Computed values

Within LDA + Kubo-Greenwood on PBEsol geometries, oxygen atoms randomly occupying nitrogen lattice sites in titanium mononitride in Fm-3m, cubic (5.8 per 100 lattice sites, or 12% of the N sites, atoms at rest, averaged over directions) (remark: not checked against measurements) is found to have a residual resistivity of 23.0 μΩ cm and a residual resistivity per defect concentration of 4.0 μΩ cm per % of sites.
Within LAK on r²SCAN geometries, an O atom (bonded to 1 In and 3 Zn; 3.24 Å from the defect) at interstitial H (charge -1; as a hydroxyl; nearest metals In at 2.7 Å, In at 2.7 Å, In at 2.9 Å, In at 3.1 Å and Zn at 3.1 Å) in amorphous oxide of In and Zn in the atomic ratio 1:1 (remark: such values missed their lab check; a learned potential made the glass; it may ionize in a larger cell; metals trap two of the electrons, and in HSE06 such forms are almost never as stable as charge +1; includes a lasting rearrangement of the glass) is found to have a quadrupole coupling C_Q of ¹⁷O of 1.58 MHz.